Formula & Symmetry & System & Functional & Conduction band minimum below the vacuum level [eV] \\
\hline
Al$_3$GaAs$_4$ (210) & P$\bar{4}$3m, no. 215 & terminated by Ga (out of GaAl), with a half-occupied layer of As, a half-occupied layer of Al and 2 As beneath, from the bulk band edges & HSE06 & 3.42 \\